At the AM05 level, the point defect Zr_Ti (site 1 of 2) in BiN2STi4 [P-6m2] (1 in every 16 substituted) (remark: doubtful: it includes the strain energy of another functional's geometry) shows a substitutional energy of 0.07 eV.

At the r2SCAN level, the point defect P_Se (next to 4 Zn) in ordered Hg0.25Zn0.75Se0.5Te0.5 [P3m1] (1 in every 8 substituted) shows an a-axis length of 4.189 Å, a unit-cell edge length c of 14.15 Å, a mean dopant–neighbour distance over the 4 closest atoms of 2.329 Å and a relative change in mean atomic volume of -1.261 %.

According to AM05, ordered AgCd2In0.5Ga0.5Se4 [Amm2] has a hole effective mass m_h* harmonically averaged over directions of 0.149 m0.

At the PBEsol level, Mn substituting for Ni (site 2 of 3) in Y2Ni4GeSb3 [C222] (1 in 12) shows an a-axis length of 5.997 Å, a b of 6.010 Å, a unit-cell edge length c of 9.984 Å, a mean dopant–neighbour distance over the 4 closest atoms of 2.557 Å and a relative change in mean atomic volume of 0.729 %.

According to PBEsol, the (001) facet of strontium iridium oxide (SrIrO4) [C2/c] (7.6-Å-thick slab) has a mean density of states in a window of roughly ±0.2 eV centred on E_F of 0.695 states/eV per atom.

At the HSE12s level, the (100) facet of intermetallic Ru2CuAl3 [P4/nmm] (4.2-Å-thick slab) shows a mean density of states in a window of roughly ±0.2 eV centred on E_F of 0.484 states/eV per atom.

At the HSE06 level, V substituting for Si in Hf2GeSiO8 [Cmm2] (1 in 4) shows a computed largest gap near E_F of 3.082 eV, a computed energy separation between the highest filled and lowest empty states of 3.082 eV, a total spin magnetic moment of the cell of 1 μ_B and a maximum local spin moment of 0.854 μ_B.

According to r2SCAN+rVV10, intermetallic ScPdSn [P-62c] (remark: doubtful) has a mean density of states in a window of roughly ±0.4 eV centred on E_F of 0.382 states/eV per atom.

According to r2SCAN, nickel niobium oxide (NiNbO4) [I41md] has an a-axis length of 6.595 Å and a unit-cell edge length c of 5.848 Å.

According to LDA, the point defect V_F^× (site 2 of 3) in cesium yttrium fluoride (CsY2F7) [Cmmm] (simulation box of 40 atoms) has a computed largest gap near E_F of 4.763 eV and a computed energy separation between the highest filled and lowest empty states of 0.480 eV.

According to PBEsol+DMFT, the point defect V_Se^× (next to 1 Ag, 1 Mn and 2 Sn) in silver manganese tin selenide (AgMnSnSe4) [Imma] (simulation box of 28 atoms) has a largest screened d-shell local moment in the paramagnetic phase of 4.004 μ_B and a largest instantaneous d-shell moment m_inst of 4.109 μ_B.

According to r2SCAN, AsCaCu2Sb [P3m1] has a mean density of states in a window of roughly ±0.4 eV centred on E_F of 0.460 states/eV per atom.

According to TM, the (0001) facet of ordered Sn0.5Ge0.5 [P63/mmc] (21.2 Å film with H-terminated surfaces) (remark: doubtful) has a WF of 4.38 eV.

According to HSE06, the point defect As_Bi in calcium scandium bismuth oxide (Ca2ScBiO6) [P21/c] (1 in every 4 substituted) has a computed largest gap near E_F of 3.602 eV and a computed energy separation between the highest filled and lowest empty states of 3.602 eV.

According to HSE06, the point defect V_S^× (site 1 of 6) in NbS3SeW [P3m1] (relative to the pure elements, supercell of 48 atoms) (remark: doubtful: it includes the strain energy of another functional's geometry) has a formation enthalpy of 3.68 eV.

According to PBEsol, the point defect In_Sc^× in intermetallic Sc2Pt2In [P4/mbm] (simulation box of 30 atoms) has a mean density of states in a window of roughly ±0.4 eV centred on E_F of 0.601 states/eV per atom.

According to r2SCAN, the point defect Hg_Ga (9-fold site) in intermetallic YPd6Ga4 [P-6m2] (1 in every 12 substituted) has a mean density of states in a window of roughly ±0.4 eV centred on E_F of 0.386 states/eV per atom.

According to r2SCAN, palladium telluride (Pd3Te) [I-4] has an a-axis length of 10.34 Å, a unit-cell edge length c of 5.208 Å, a calculated density of 10.66 g/cm3, a mean nearest-neighbour (NN) spacing of 2.660 Å and a shortest interatomic distance of 2.634 Å.

At the r2SCAN level, the (010) surface of Ni2GaS3 [Cc] (5.4 Å film) shows a surface energy σ of 0.68 J/m2.

At the PBEsol+DMFT level, Cr substituting for Mg in zinc-blende MgSe [F-43m] (6.25% Cr) shows a largest screened d-shell local moment in the paramagnetic phase of 3.916 μ_B and a largest instantaneous d-shell moment m_inst of 3.971 μ_B.

According to PBEsol, the (11-20) facet of yttrium gallium selenide (Y2Ga2Se) [R-3m] (6.1-Å-thick slab) has a computed band-gap energy of 0.00 eV.

At the optB88-vdW level, the point defect In_Ir in intermetallic MoIr3 [P63/mmc] (1 in every 18 substituted) shows a mean density of states in a window of roughly ±0.4 eV centred on E_F of 0.713 states/eV per atom.

According to N12, intermetallic IrRhNi2Al4 [P4/mmm] has a mean density of states in a window of roughly ±0.2 eV centred on E_F of 0.399 states/eV per atom.

According to r2SCAN, the point defect V_C^× (site 3 of 5) in titanium zirconium molybdenum carbide (Ti2Zr2MoC5) [R3m] (simulation box of 40 atoms) has a mean density of states in a window of roughly ±0.4 eV centred on E_F of 0.265 states/eV per atom.

According to r2SCAN, a sheet of Ta7Se12 [C2/m] (1 layer) has a mean density of states in a window of roughly ±0.2 eV centred on E_F of 0.444 states/eV per atom.

According to EAM (force field), intermetallic Co2Cu2Ni [C2/m] has a Hill-averaged shear modulus G_H of 67.45 GPa, a polycrystalline Young's modulus (Hill) of 177.1 GPa, an ω_max(Γ) of the simulation cell of 274.8 cm^-1, an E_mix (ref. Co4Ni and Cu4Ni, both I4/m) of 15.52 meV atom⁻¹, a Poisson's ratio from the Hill-averaged bulk and shear moduli of 0.312 and a speed of sound (longitudinal, polycrystalline) of 5.271 km/s.

At the r2SCAN+D4 level, the point defect P_S in silver gold sulfide (AgAuS) [P21/m] (1 in every 12 substituted) shows a substitutional energy of 1.03 eV.

According to r2SCAN, Al substituting for Ni in LaNiO2 [P4/mmm] (1 in 8) has a mean density of states in a window of roughly ±0.4 eV centred on E_F of 0.095 states/eV per atom, a spin polarisation of the electronic states near the Fermi level of -12.71 %, a total spin magnetic moment of the cell of 1.736 μ_B and a maximum local spin moment of 1.163 μ_B.

According to LDA, a neutral Pd-on-Sn antisite in Pd8AuSn2 [Immm] (33-atom cell, from the pure elements) (remark: doubtful: it includes the strain energy of another functional's geometry) has a formation enthalpy of 2.83 eV.

At the PBEsol level, Pb substituting for Al (site 3 of 5) in Ba2Al7Ge [P-4m2] (1 in 28) shows a mean density of states in a window of roughly ±0.4 eV centred on E_F of 0.297 states/eV per atom.

According to PBEsol, intermetallic UCo [I213] has an a-axis length of 6.219 Å, a calculated density of 16.40 g/cm3, a mean nearest-neighbour (NN) spacing of 2.555 Å and a shortest interatomic distance of 2.555 Å. When it is measured, a = 6.356 Å (body-centered cubic, X-ray diffraction) and the density is 15.37 g/cm³ (body-centered cubic).

According to HSE06, a thin film exposing the (11-20) face of intermetallic PdAgSn2 (~10 Å thick, outermost Sn replaced by Ga) has a mean density of states in a window of roughly ±0.2 eV centred on E_F of 0.398 states/eV per atom.